{"formula": "wurtzite OZn", "sg": "P6_3mc, no. 186", "case": "zinc-site vacancy (VZn), charge 0, spin 1, about Cs symmetry, nucleus: Zn with 4 O at 1.93 to 2.01 Å, 2.01 Å from the atom with the most spin, mean of 2 alike", "xc": "DD-PBE0 on HSE06 geometries", "zinc-67 nuclear quadrupole coupling constant (NQCC) [MHz]": 16.9, "net spin within the atom's Voronoi cell [electrons]": 0.008}